(Mg, Ta) co-doped BaZrO3 perovskite (1 Mg and 2 Ta on Zr sites per 8 f.u.), most stable configuration found, fully relaxed, P4/mmm symmetry, pseudocubic a ≤ b ≤ c by PBEsol on r²SCAN+rVV10 geometries (remark: not checked against measurements; its symmetry isn't settled) => ⟨Z*_aa⟩ of O -2.88 e, mean O BEC along b -2.88 e, mean oxygen Born dynamical charge along c -2.88 e